First-principles data

With DFT (r2SCAN), we obtain for orthorhombic Ni5Si (nickel silicide) in No. 65 a magnetization M of 0.3 Bohr magnetons per atom. With DFT (r2SCAN), we obtain for CaMnSi2O6 in C2/c a magnetization M of 0.0 Bohr magnetons per atom. Calculations on hexagonal intermetallic GdNiIn in No. 189 with DFT (r2SCAN) yield a magnetization M of 2.5 Bohr magnetons per atom. Calculations on ZrB in Pnma with DFT (r2SCAN) yield a magnetization M of 0.0 Bohr magnetons per atom. With r2SCAN+rVV10, we obtain for orthorhombic GaAsSe in No. 55 a magnetization M of 0.0 Bohr magnetons per atom. Calculations on orthorhombic NaTa3N5 (sodium tantalum nitride) in No. 63 with DFT (PBEsol) yield a magnetization M of 0.0 Bohr magnetons per atom. Calculations on rhombohedral Sc8Ti9SnB36 (scandium titanium tin boride) in No. 166 with DFT (r2SCAN) yield a magnetization M of 0.0 Bohr magnetons per atom. With DFT (r2SCAN), we obtain for tetragonal ZnSrAsF in No. 129 a magnetization M of 0.0 Bohr magnetons per atom. With DFT (LDA), we obtain for rock-salt LaSb in No. 225 a magnetization M of 0.0 Bohr magnetons per atom. Calculations on MoF3 in R-3c with DFT (r2SCAN) yield a magnetization M of 0.0 Bohr magnetons per atom. Calculations on 6H hexagonal perovskite MoCr2Ba3O9 with DFT (r2SCAN) yield a magnetization M of 0.0 Bohr magnetons per atom. Calculations on tetragonal intermetallic SrCa2Zn in No. 99 with DFT (r2SCAN) yield a magnetization M of 0.0 Bohr magnetons per atom. With DFT (r2SCAN), we obtain for orthorhombic Nb3Co4B7 (niobium cobalt boride) in No. 63 (remark: the magnetic order is undecided) a magnetization M of 0.1 Bohr magnetons per atom. Calculations on Hf2ZrNi4Si4 in Immm with DFT (PBEsol) yield a magnetization M of 0.0 Bohr magnetons per atom. Calculations on orthorhombic MgPa2O6 (magnesium protactinium oxide) in No. 71 with DFT (r2SCAN) yield a magnetization M of 0.0 Bohr magnetons per atom. Calculations on LiLaBi3 in Pbcm with r2SCAN+rVV10 yield a magnetization M of 0.0 Bohr magnetons per atom. Calculations on cubic LiZr16As15 (lithium zirconium arsenide) in No. 229 with DFT (r2SCAN) yield a magnetization M of 0.0 Bohr magnetons per atom. Calculations on orthorhombic intermetallic ScMgGa2 in No. 38 with DFT (r2SCAN) yield a magnetization M of 0.0 Bohr magnetons per atom. With r2SCAN+rVV10, we obtain for rhombohedral TlSmTe2 (thallium samarium telluride) in No. 166 (remark: 4f moments left out) a magnetization M of 0.0 Bohr magnetons per atom. Calculations on IrGa3 in P63/mmc with DFT (r2SCAN) yield a magnetization M of 0.0 Bohr magnetons per atom. With DFT (r2SCAN), we obtain for triclinic intermetallic Ni2Pt3 in No. 2 a magnetization M of 0.6 Bohr magnetons per atom. Calculations on L12 CuPt3 with DFT (r2SCAN) yield a magnetization M of 0.0 Bohr magnetons per atom. With DFT (r2SCAN), we obtain for tetragonal intermetallic CoGa4Al in No. 140 a magnetization M of 0.0 Bohr magnetons per atom. Calculations on cubic AgTe2 (silver telluride) in No. 205 with r2SCAN+rVV10 yield a magnetization M of 0.0 Bohr magnetons per atom. Calculations on trigonal AgAlS2 (silver aluminum sulfide) in No. 156 with DFT (r2SCAN) yield a magnetization M of 0.0 Bohr magnetons per atom. Calculations on tetragonal Bi2O2Te in No. 139 with DFT (r2SCAN) yield a magnetization M of 0.0 Bohr magnetons per atom. With DFT (r2SCAN), we obtain for orthorhombic intermetallic LaPd2Zn in No. 62 a magnetization M of 0.0 Bohr magnetons per atom. Calculations on As8Se3 in R-3m with r2SCAN+D4 yield a magnetization M of 0.0 Bohr magnetons per atom. Calculations on monoclinic K3IrO4 (potassium iridium oxide) in No. 13 with DFT (r2SCAN) yield a magnetization M of 0.0 Bohr magnetons per atom. With DFT (r2SCAN), we obtain for Ca4Zr4TiGe7O28 in P1 a magnetization M of 0.0 Bohr magnetons per atom. With DFT (r2SCAN), we obtain for Ta2OsB2 in P4/mnc a magnetization M of 0.0 Bohr magnetons per atom. With DFT (r2SCAN), we obtain for cubic intermetallic Rh2CdSn in No. 225 a magnetization M of 0.0 Bohr magnetons per atom.